molybdenum [Im3̄m], W_Mo + C_i defect complex, 108 atoms in the defect-free supercell by RPBE on rescaled r²SCAN geometries (remark: not checked against measurements) => binding energy Eb in the most energetically favorable arrangement identified (positive values indicate attraction) 0.013 eV
Ru [P63/mmc], Cu-F pair (Cu on Ru's site and F off-centre on a vacant Ru site), 96-site supercell, 2.19 Å apart, on lattice sites 2.71 Å apart, sharing 3 host neighbours, F beside 3 Ru by PBEsol on rescaled r²SCAN geometries (remark: the same calculation in r2SCAN missed its lab check on indium's pairs in Cu and Ag; may include binding to the vacancy beside F) => binding energy (positive for attraction) 0.349 eV
ruthenium aluminide [Pm3̄m], Mn_Al + O_i defect complex, CsCl prototype, 108-site cell, d = 4.50 Å, non-overlapping host neighbour shells, O neighbours: 2 Al + 3 Ru by RPBE on rescaled r²SCAN geometries (remark: not checked against measurements; the lone Mn would take another site where the host is poor in Ru) => binding energy (positive for attraction) 0.026 eV
copper [Fm3̄m], Ge_Cu + O_i defect complex, 108 atoms in the defect-free supercell by PBEsol on rescaled r²SCAN geometries (remark: not checked against measurements) => binding energy Eb in the most energetically favorable arrangement identified (positive values indicate attraction) -0.002 eV
Al [Fm-3m], H-H pair (interstitial H), 108-site supercell, 4.00 Å apart, sharing no host neighbours, each H beside 4 Al by RPBE on rescaled r²SCAN geometries (remark: not checked against measurements) => binding energy (positive for attraction) -0.004 eV
nickel monosilicide [Pnma], arsenic–nitrogen pair, where arsenic replaces silicon and nitrogen is displaced from the center of a vacant nickel site,, MnP-type structure, 96-site supercell, pair separation 4.15 Å, lattice-site separation 3.48 Å, no shared host neighbors, N coordinated by 3 Si and 1 Ni by RPBE on rescaled r²SCAN geometries (remark: not checked against measurements; may include binding to the vacancy beside N; the interaction reaches far, so further shells and periodic images may matter) => binding energy (positive for attraction) -0.069 eV
iridium [Fm3̄m], Mn_Ir + C_i defect complex, separated by 3.37 Å, 3 host atoms adjacent to both, 6 Ir around C, 108-site supercell by PBEsol on rescaled r²SCAN geometries (remark: not checked against measurements) => binding energy (positive for attraction) 0.107 eV